Simulation summary

Within AM05, a neutral Sc vacancy in ScCoCuSn (space group F-43m, cubic) (32-atom simulation cell, with respect to the elemental phases) (remark: doubtful: it includes the strain energy of another functional's geometry) is found to have a formation enthalpy of 1.33 eV.

Within N12, a neutral Fe vacancy in Fe3As (space group Pm-3n) (32-atom cell, Fe-rich) (remark: doubtful: it includes the strain energy of another functional's geometry) is found to have a formation enthalpy of 1.35 eV.

Within PBEsol, a neutral N vacancy (site 6 of 6) in HfZr4TiN6 (space group P3m1) (36-atom cell, from the pure elements) is found to have a formation enthalpy of 3.41 eV.

Within PBEsol, a neutral As vacancy in CoNiAs (space group Pnma, orthorhombic) (24-atom simulation cell, with respect to the elemental phases) is found to have a formation enthalpy of 3.38 eV.

A neutral Ga vacancy (site 2 of 3) in InGa3As4 (space group P3m1, trigonal) (32-atom simulation cell, with respect to the elemental phases) was studied in r²SCAN (remark: doubtful), where its formation enthalpy equals 3.55 eV.

A neutral La vacancy in La3MoO6 (space group R-3, rhombohedral) (40-atom simulation cell, with respect to the elemental phases) was studied in PBEsol (remark: not the ground state), where its formation enthalpy equals 4.02 eV.

A neutral Cs vacancy in Cs2ReFBr5 (space group I4mm, tetragonal) (36-atom simulation cell, with respect to the elemental phases) was studied in MACE-MPA-0 (machine-learned potential) (remark: not the ground state), where its formation enthalpy equals 3.44 eV.

Within LDA, a neutral Ru-on-Mg antisite in MgRuO4 (space group Pnc2) (24-atom cell, from the pure elements) (remark: doubtful: it includes the strain energy of another functional's geometry) is found to have a formation enthalpy of 1.83 eV.

A neutral Cu vacancy (next to 4 Ag, 6 Cu and 2 Ti) in Ti3AgCu4 (space group Pmm2) (32-atom cell, from the pure elements) was studied in HSE06 (remark: doubtful: it includes the strain energy of another functional's geometry), where its formation enthalpy equals 1.03 eV.

Within r²SCAN, a neutral Sr vacancy in SrAg2Al5 (space group Immm, orthorhombic) (32-atom simulation cell, with respect to the elemental phases) is found to have a formation enthalpy of 3.06 eV.

Within HSE06, neutral antisite As on the P sublattice (site 2 of 3) in Nb8As3P5 (space group Cmm2, orthorhombic) (32-atom simulation cell, with respect to the elemental phases) (remark: doubtful: it includes the strain energy of another functional's geometry) is found to have a formation enthalpy of 0.58 eV.

A neutral Pt vacancy in Mg3Pt2PdGa3 (space group P31m, trigonal) (27-atom simulation cell, with respect to the elemental phases) was studied in HSE06 (remark: doubtful: it includes the strain energy of another functional's geometry), where its formation enthalpy equals 2.24 eV.

Within PBEsol, neutral antisite Sc on the Cr sublattice (site 2 of 2) in ScVCr2O6 (space group R3, rhombohedral) (40-atom simulation cell, with respect to the elemental phases) is found to have a formation enthalpy of -3.69 eV.

Within r²SCAN, a neutral interstitial H atom in La2VRh3As4 (space group P-4m2, tetragonal) (30-atom simulation cell, with respect to the elemental phases) is found to have a formation enthalpy of 0.20 eV.

A neutral O vacancy (next to 3 Cr and 2 Mg) in MgCr2O4 (space group Cmcm, orthorhombic) (42-atom simulation cell, with respect to the elemental phases) was studied in PBEsol (remark: not the ground state), where its formation enthalpy equals 5.00 eV.

A neutral Zn vacancy in Hg2Zn2OF6 (space group Fd-3m, cubic) (44-atom simulation cell, with respect to the elemental phases) was studied in SevenNet-0 (machine-learned potential), where its formation enthalpy equals 5.52 eV.

Within SevenNet-l3i5 (machine-learned potential), a neutral Ge vacancy (site 2 of 4) in Y3Fe2Ge7 (space group P2/m, monoclinic) (24-atom simulation cell, with respect to the elemental phases) is found to have a formation enthalpy of 2.04 eV.

Within MACE-MPA-0 (machine-learned potential), a neutral Np vacancy in NpCuPO (space group P4/nmm, tetragonal) (32-atom simulation cell, with respect to the elemental phases) is found to have a formation enthalpy of 4.72 eV.

Within vdW-DF-cx, a neutral Al vacancy (10-fold site) in Ba3Al5 (space group P63/mmc) (32-atom cell, Al-rich) (remark: doubtful: it includes the strain energy of another functional's geometry) is found to have a formation enthalpy of 1.82 eV.

Within MACE-MPA-0 (machine-learned potential), a neutral Rh vacancy (site 2 of 3) in Ca2Rh4InSb3 (space group P-4m2, tetragonal) (30-atom simulation cell, with respect to the elemental phases) is found to have a formation enthalpy of 1.00 eV.

Within r²SCAN+SOC, a neutral Zr vacancy (site 2 of 2) in MgZr3Pd12 (space group P4/mmm, tetragonal) (32-atom simulation cell, with respect to the elemental phases) (remark: doubtful: it includes the strain energy of another functional's geometry) is found to have a formation enthalpy of 5.18 eV.

Within PET-OMat-S (machine-learned potential), neutral antisite Al on the Mn sublattice (next to 8 Al and 6 Mn) in Mn3FeAl4 (space group P4/mmm, tetragonal) (32-atom simulation cell, with respect to the elemental phases) (remark: doubtful: it relaxed to a cell whose proportions differ from the given one's by over 8%) is found to have a formation enthalpy of 0.58 eV.

A neutral Cu vacancy (next to 3 Au and 9 Cu) in AuCu5 (space group P-62m, hexagonal) (in the copper-rich limit, using a cell of 36 atoms) was studied in HSE06 (remark: doubtful: it includes the strain energy of another functional's geometry), where its formation enthalpy equals 0.71 eV.

The neutral Sr self-interstitial in SrCaGa4O8 (space group Imm2, orthorhombic) (28-atom simulation cell, with respect to the elemental phases) was studied in SevenNet-l3i5 (machine-learned potential), where its formation enthalpy equals -0.35 eV.

Within r²SCAN, a neutral Ga vacancy in rock-salt GaP (space group Fm-3m) (32-atom cell, Ga-rich) is found to have a formation enthalpy of 1.54 eV.

Within vdW-DF2, a neutral Se vacancy in YInSe2 (space group R-3m, rhombohedral) (28-atom simulation cell, with respect to the elemental phases) (remark: doubtful: it includes the strain energy of another functional's geometry) is found to have a formation enthalpy of 3.89 eV.

Within r²SCAN+SOC, a neutral interstitial C atom in Sc4PdGa3 (space group Pmm2, orthorhombic) (32-atom simulation cell, with respect to the elemental phases) is found to have a formation enthalpy of -0.18 eV.

Neutral antisite In on the Ti sublattice in CuTi4InSe8 (space group I-4m2, tetragonal) (28-atom simulation cell, with respect to the elemental phases) was studied in PBEsol, where its formation enthalpy equals 1.95 eV.

Within optPBE-vdW, a neutral Au vacancy (site 2 of 3) in Au5Ag6Cu (space group Immm, orthorhombic) (36-atom simulation cell, with respect to the elemental phases) (remark: doubtful: it includes the strain energy of another functional's geometry) is found to have a formation enthalpy of 0.63 eV.

Neutral antisite Ti on the Mo sublattice in Ti4MoSi3 (space group Cmmm, orthorhombic) (32-atom simulation cell, with respect to the elemental phases) was studied in r²SCAN+D3(BJ), where its formation enthalpy equals -0.11 eV.

Within r²SCAN, a neutral Zn-on-La antisite in LaAg2Zn (space group R-3m) (32-atom cell, from the pure elements) is found to have a formation enthalpy of 1.94 eV.

A neutral F vacancy (5-fold site) in Cs2ZnF5 (space group P4/mmm) (32-atom cell, from the pure elements) was studied in r²SCAN, where its formation enthalpy equals 0.54 eV.